DFT results

Crystal	System	Theory	Remark	Result
HCHO adsorbed on Mo(111)	-	r2SCAN+rVV10//rev-vdW-DF2	the same calculation in rev-vdW-DF2 missed its lab check	ΔE_ads (negative for stable adsorption) -2.46 eV; ΔEf (vs. CH4(g), H2O(g), H2(g)) 0.15 eV
BuOH adsorbed on Co(0001), with a full layer of H in fcc hollows	coverage 1.19 per nm², intact	vdW-DF2	not checked against measurements	binding energy to the surface (negative if bound) -0.43 eV
BuSH adsorbed on fluorinated monoclinic HfO2(-111), with 18.3 F per nm²	coverage 0.76 × 10¹⁴ cm⁻², molecular state	RPBE-D3//r2SCAN+rVV10	not checked against measurements; the surface is metastable, as it has a lower form; a bond of the surface opens	binding energy to the surface (negative if bound) -0.72 eV
SiH2Cl2 adsorbed on a free monolayer of MoS2	coverage 0.72 per nm², intact	r2SCAN+rVV10	not checked against measurements	binding energy to the surface (negative if bound) -0.32 eV
adsorbed NbCl5 on bare Ir(111)	coverage 0.98 × 10¹⁴ cm⁻², molecular state	r2SCAN+rVV10	this method missed its lab check	binding energy to the surface (negative if bound) -3.24 eV
AlMe2Cl adsorbed on amorphous SiO2 with 4.1 OH per nm²	coverage 0.69 × 10¹⁴ cm⁻², molecular state	rev-vdW-DF2//r2SCAN+rVV10	the same calculation in r2SCAN+rVV10 missed its lab check; one small patch, and a learned potential made the glass; counts from the monomer, though the vapour can be largely dimers; the surface is metastable, as it has a lower form	binding energy to the surface (negative if bound) -1.37 eV
N2H4 adsorbate on a fluorinated α-Al2O3(0001) slab, 15.3 bridging F atoms/nm²	coverage 0.73 × 10¹⁴ cm⁻², molecular state	rev-vdW-DF2//r2SCAN+rVV10	not checked against measurements	binding energy to the surface (negative if bound) -0.22 eV
BF3 adsorbed on Rh(111)	-	r2SCAN+rVV10//rev-vdW-DF2	the same calculation in rev-vdW-DF2 missed its lab check; the slab's lower magnetic state isn't used	ΔE_ads (negative for stable adsorption) -0.34 eV; ΔEf (vs. HF(g), BH3(g), H2(g)) -4.63 eV